DFT results

Crystal & Symmetry & Functional & Cell volume per atom [Å^3/atom] \\
\hline
FeNi5Ga2 & I4/mmm & DFT (PBEsol) & 11.2 \\